First-principles data

Bi5Cu4S10 [C2/m] by r2SCAN => R(450 nm) 43 %, R(550 nm) 40 %, R(633 nm) 39 %, R(650 nm) 38 %
Y2Pd3GaSi4 [P-4m2, #115] by r2SCAN => R(450 nm) 47 %, R(550 nm) 48 %, R(633 nm) 49 %, R(650 nm) 50 %
Ti2MoCo [Fm-3m, #225] by r2SCAN => R(450 nm) 60 %, R(550 nm) 58 %, R(633 nm) 56 %, R(650 nm) 56 %
Y2Pd2Ga3 [C2/m, #12] by r2SCAN => R(450 nm) 49 %, R(550 nm) 52 %, R(633 nm) 60 %, R(650 nm) 61 %
Ir2Zn6Ga [C2/m, #12] by r2SCAN => R(450 nm) 49 %, R(550 nm) 50 %, R(633 nm) 50 %, R(650 nm) 50 %
CuZn4Ga [I4/mcm, #140] by r2SCAN => R(450 nm) 76 %, R(550 nm) 75 %, R(633 nm) 77 %, R(650 nm) 77 %
Sc6Mg2CS [Fm-3m, #225] by r2SCAN => R(450 nm) 47 %, R(550 nm) 51 %, R(633 nm) 52 %, R(650 nm) 51 %
MnCu2Zn [Fm-3m, #225] by r2SCAN => R(450 nm) 33 %, R(550 nm) 62 %, R(633 nm) 80 %, R(650 nm) 82 %
Cu4AuSi [Imma, #74] by r2SCAN => R(450 nm) 60 %, R(550 nm) 68 %, R(633 nm) 76 %, R(650 nm) 77 %
Mg2Rh3Te [P-3m1, #164] by r2SCAN => R(450 nm) 47 %, R(550 nm) 52 %, R(633 nm) 51 %, R(650 nm) 51 %
LiRuAs [P4/nmm, #129] by r2SCAN => R(450 nm) 50 %, R(550 nm) 51 %, R(633 nm) 46 %, R(650 nm) 45 %
Sr3Rh3Cu8 [Immm] by r2SCAN => R(450 nm) 51 %, R(550 nm) 53 %, R(633 nm) 53 %, R(650 nm) 54 %
PdCd2Ga [P63/mmc] by r2SCAN => R(450 nm) 64 %, R(550 nm) 66 %, R(633 nm) 64 %, R(650 nm) 64 %
Nb4Ru5Ir [P-1, #2] by r2SCAN => R(450 nm) 62 %, R(550 nm) 61 %, R(633 nm) 62 %, R(650 nm) 62 %
RhPtBi2 [P-3m1, #164] by r2SCAN => R(450 nm) 53 %, R(550 nm) 61 %, R(633 nm) 67 %, R(650 nm) 68 %
Li3Tl2 [R-3m, #166] by r2SCAN => R(450 nm) 61 %, R(550 nm) 57 %, R(633 nm) 57 %, R(650 nm) 57 %